Calculated properties

Within r²SCAN, Co2ZnAl3 intermetallic (#123) is found to have a d_NN(Co–Al) of 2.42 angstrom and a d_NN(Zn–Al) of 2.68 angstrom.

Within r²SCAN, Ti4SnGeC2 (P-6m2) is found to have a d_NN(Ti–C) of 2.13 angstrom, a d_NN(Ti–Ge) of 2.74 angstrom and a d_NN(Ti–Sn) of 2.95 angstrom.

Cs2RbSnF6 (cesium rubidium tin fluoride) (#166) was studied in r²SCAN, where its d_NN(Sn–F) equals 1.97 angstrom, its d_NN(Rb–F) equals 2.67 angstrom and its d_NN(Cs–F) equals 2.87 angstrom.

MnFeB2 (Amm2) was studied in r²SCAN, where its B–B nearest-neighbor distance equals 1.78 angstrom, its d_NN(Fe–B) equals 2.17 angstrom and its d_NN(Mn–B) equals 2.18 angstrom.

Within r²SCAN, BHf2Se (#166) is found to have a d_NN(Hf–B) of 2.38 angstrom and a d_NN(Hf–Se) of 2.79 angstrom.

HfMnNiAl5 intermetallic (#107) was studied in r²SCAN, where its d_NN(Ni–Al) equals 2.48 angstrom, its d_NN(Mn–Al) equals 2.51 angstrom and its d_NN(Hf–Al) equals 2.82 angstrom.

Cs2PbZnCl6 (cesium lead zinc chloride) (#225) was studied in r2SCAN+rVV10, where its d_NN(Zn–Cl) equals 2.45 angstrom, its d_NN(Pb–Cl) equals 2.82 angstrom and its d_NN(Cs–Cl) equals 3.73 angstrom.

IIrO6Rb (#149) was studied in r²SCAN, where its d_NN(I–O) equals 1.93 angstrom, its d_NN(Ir–O) equals 1.99 angstrom and its d_NN(Rb–O) equals 2.88 angstrom.

Rb2NaSc3F12 (rubidium sodium scandium fluoride) (#166) was studied in r²SCAN, where its d_NN(Sc–F) equals 1.97 angstrom, its d_NN(Na–F) equals 2.33 angstrom and its d_NN(Rb–F) equals 2.87 angstrom.

Within r2SCAN+rVV10, Ag8SiTe6 (Pmn21) is found to have a d_NN(Si–Te) of 2.49 angstrom and a d_NN(Ag–Te) of 2.71 angstrom.

Y6BiS4 (yttrium bismuth sulfide) (#63) was studied in r²SCAN, where its d_NN(Y–S) equals 2.69 angstrom and its d_NN(Y–Bi) equals 3.10 angstrom.

Within r²SCAN, Na2PdCr2O8 (P-1) is found to have a d_NN(Cr–O) of 1.61 angstrom, a d_NN(Pd–O) of 1.97 angstrom and a d_NN(Na–O) of 2.35 angstrom.

Ba2SiTe4 (#62) was studied in r2SCAN+rVV10, where its d_NN(Si–Te) equals 2.48 angstrom and its d_NN(Ba–Te) equals 3.42 angstrom.

SrCdBiI (strontium cadmium bismuth iodide) (#166) was studied in r2SCAN+rVV10, where its d_NN(Cd–Bi) equals 2.96 angstrom and its d_NN(Sr–I) equals 3.29 angstrom.

Within r²SCAN, SrCa2Ga3 intermetallic (#65) is found to have a d_NN(Ca–Ga) of 3.14 angstrom and a d_NN(Sr–Ga) of 3.23 angstrom.

Within r²SCAN, Mn8Co2C (manganese cobalt carbide) (#47) is found to have a d_NN(Mn–C) of 2.02 angstrom, a d_NN(Mn–Co) of 2.53 angstrom and a Mn–Mn nearest-neighbor distance of 2.53 angstrom.

Within r²SCAN, CuMg3RhY3Zn (#174) is found to have a d_NN(Mg–Cu) of 2.68 angstrom, a d_NN(Mg–Zn) of 2.90 angstrom and a d_NN(Y–Rh) of 2.91 angstrom.

Sc(NO3)3·5H2O (#2) was studied in r2SCAN+rVV10, where its d_NN(H–O) equals 0.98 angstrom, its d_NN(N–O) equals 1.21 angstrom and its d_NN(Sc–O) equals 2.12 angstrom.

Sr2Pt2Ag intermetallic (#71) was studied in r²SCAN, where its Pt–Pt nearest-neighbor distance equals 2.69 angstrom, its d_NN(Pt–Ag) equals 2.78 angstrom and its d_NN(Sr–Pt) equals 3.12 angstrom.

Within r²SCAN, AsNi4Sb3 (#187) is found to have a Ni–Ni nearest-neighbor distance of 2.41 angstrom, a d_NN(Ni–As) of 2.53 angstrom and a d_NN(Ni–Sb) of 2.57 angstrom.

CaIn5Al intermetallic (#123) was studied in r²SCAN, where its d_NN(In–Al) equals 2.89 angstrom, its In–In nearest-neighbor distance equals 3.14 angstrom and its d_NN(Ca–In) equals 3.29 angstrom.

MgRuGe (I4mm) was studied in r²SCAN, where its d_NN(Ru–Ge) equals 2.52 angstrom and its d_NN(Mg–Ru) equals 2.79 angstrom.

Within r²SCAN, Y4MgRh2Cu intermetallic (#123) is found to have a d_NN(Y–Cu) of 2.99 angstrom, a d_NN(Y–Rh) of 2.99 angstrom and a d_NN(Y–Mg) of 3.08 angstrom.

V12AuSi3 (Pmmm) was studied in r²SCAN, where its V–V nearest-neighbor distance equals 2.30 angstrom, its d_NN(V–Si) equals 2.58 angstrom and its d_NN(V–Au) equals 2.65 angstrom.

Within r²SCAN, Y3Pd12In intermetallic (#123) is found to have a d_NN(Pd–In) of 2.82 angstrom, a Pd–Pd nearest-neighbor distance of 2.82 angstrom and a d_NN(Y–Pd) of 2.89 angstrom.

WPd4Pt intermetallic (#10) was studied in r²SCAN, where its d_NN(W–Pd) equals 2.70 angstrom and its d_NN(Pd–Pt) equals 2.73 angstrom.

Within r2SCAN+rVV10, RaCa4Te5 (radium calcium telluride) (#12) is found to have a d_NN(Ca–Te) of 3.14 angstrom and a d_NN(Ra–Te) of 3.44 angstrom.

Ba2HgPSb (#11) was studied in r2SCAN+rVV10, where its d_NN(Hg–P) equals 2.47 angstrom, its d_NN(Hg–Sb) equals 2.84 angstrom and its d_NN(Ba–P) equals 3.04 angstrom.

C12H12N4O8P2Zn2 (P21/c) was studied in r2SCAN+rVV10, where its d_NN(O–H) equals 0.99 angstrom, its d_NN(C–H) equals 1.08 angstrom, its d_NN(C–N) equals 1.32 angstrom, its C–C nearest-neighbor distance equals 1.36 angstrom, its d_NN(P–O) equals 1.52 angstrom and its d_NN(Zn–O) equals 1.92 angstrom.

Within r2SCAN+rVV10, RbAg2BiCl6 (rubidium silver bismuth chloride) (#146) is found to have a d_NN(Ag–Cl) of 2.65 angstrom, a d_NN(Bi–Cl) of 2.68 angstrom and a d_NN(Rb–Cl) of 3.18 angstrom.

Ba2Au4GeSi3 (P-4m2) was studied in r²SCAN, where its d_NN(Au–Si) equals 2.60 angstrom, its d_NN(Au–Ge) equals 2.64 angstrom and its d_NN(Ba–Ge) equals 3.46 angstrom.

Within r²SCAN, Sc2ZrAg intermetallic (#44) is found to have a d_NN(Sc–Ag) of 2.86 angstrom and a d_NN(Zr–Ag) of 2.96 angstrom.